DFT results

- (100) GaBa2AsP surface [No. 59], thickness t = 4.3 Å: r2SCAN meta-GGA surface energy γ 0.52 J/m²
- (010) CuPbF4 surface [No. 12], thickness t = 5.7 Å: DFT (PBEsol) largest local magnetic moment (spin contribution) 0.684 Bohr magnetons
- Ir5Pt [Cmmm], (100) surface, 7.7 Å film: vdW-DF-cx vacuum work function 5.56 eV
- PbMgSSe [No. 187]: DFT (PBEsol) (remark: without LO-TO splitting) top zone-centre optical mode 347 1/cm
- Sn3InAu2 [No. 187], neutral Sn on the In site, 36-atom supercell: rMS-RPBEl DOS within ~0.4 eV of E_F 0.424 states/eV per atom
- V2TaHfGe2 [No. 99]: DFT (PBEsol) DOS within ~0.4 eV of E_F 0.484 states/eV per atom
- GaAlAuRh2MnTi2 [No. 24]: r²SCAN+rVV10 theoretical energy band gap 0.00 eV
- FeNb4Ta [No. 12]: r2SCAN meta-GGA incompressibility 171 GPa
- (11-20) BiLuO2 surface [No. 166], thickness t = 3.4 Å: HSE06 hybrid DFT theoretical energy band gap 0.44 eV
- WMo3S4Se4 [No. 6]: B3PW91 median optical transition energy 5.207 eV
- MgZn5S3Se3 [Cm], P substituting for S (next to 2 Mg and 2 Zn), 16.7% P: r2SCAN meta-GGA cell parameter a 14.71 Å, lattice parameter b 3.903 Å, lattice parameter c 9.442 Å, mean distance between the dopant and its 4 nearest neighbours 2.391 Å, change in average atomic volume 0.378 %
- Ru6ZrHf5 [No. 65], neutral Hf vacancy (site 1 of 3), pure-element reservoirs, 36-atom supercell: BEEF-vdW (remark: doubtful: it includes the strain energy of another functional's geometry) formation enthalpy 3.85 eV